Computed values

- Ac2SbN (P21/m, No. 11): G0W0 from r²SCAN (with r²SCAN's spin-orbit coupling added) calculated difference between the direct and fundamental band gaps (G0W0+SOC) 0.00 eV